| compound | symmetry | system | theory | result |
|---|---|---|---|---|
| Al$_8$Mo$_3$ | C2/m, no. 12 | rhenium atom occupying a molybdenum lattice site (12-fold site), 1 in every 9 substituted | DFT-HSE06 | density of states within about 0.4 eV of the Fermi energy 0.155 states/eV per atom |
| HInO2 | P213 | neutral In vacancy, 64-atom cell, from the pure elements | DFT-r2SCAN | formation enthalpy 8.4 eV |
| CaMgAuIn | Cmc21 | - | DFT-PBEsol | elastic-constant Debye temperature T$_D$ 218.2 K |
| Pd$_2$ZrSc$_3$ | P4/mmm, no. 123 | (101)-oriented surface, t$_{film}$ = 12.6 Å | DFT-r2SCAN | average nearest-neighbour interatomic distance 2.829 Å; distance between the top and bottom atomic planes of the slab 11.23 Å; shortest interatomic distance d$_{min}$ 2.661 Å |
| Ni$_7$Nb | P$\bar{6}$m2, no. 187 | neutral niobium antisite on the nickel site (site 3 of 3), supercell size: 24 atoms, chemical potential limit: Nb-rich | DFT-r2SCAN | formation enthalpy 0.3 eV |
| BaMgBiH | P3m1 | (11-20) surface, 12.0 Å film | HISS | ionization potential 4.6 eV |
| InGa2Al4N7 | R3m | Se substituting for N (site 5 of 7), 1 in 21 | MACE-MPA-0 (machine-learned potential) | substitution energy 2.8 eV |
| AgMg$_3$Ca$_2$ | P6$_3$/mmc, no. 194 | (10$\bar{1}$0)-oriented surface, t$_{film}$ = 10.5 Å | DFT-PBEsol | density of states within about 0.2 eV of the Fermi energy 0.771 states/eV per atom |
| AlTlPo$_2$ | I4/mcm, no. 140 | - | DFT-HSE06 | computed smallest valence-to-conduction band gap at the same k-point 0.431 eV |
| Sc8Pd4AgHgIn2 | P2/m | - | DFT-PBEsol | formation energy from the elements -0.6 eV atom⁻¹ |
| MoVS3Te | P-6m2 | - | DFT-r2SCAN | density of states within about 0.4 eV of the Fermi energy 0.328 states/eV per atom; DOS spin polarization near E$_F$ -24.86 %; maximum site-projected spin moment 0.977 μ_B |
| 2H-CuYO$_2$ | - | nickel atom occupying a copper lattice site, 1 in every 8 substituted | DFT-r2SCAN | cell length a 3.534 Å; c-axis length 11.34 Å; average nearest-neighbor distance at the 2-coordinate dopant site 1.792 Å; per-atom volume change ΔV/V$_0$ -0.083 % |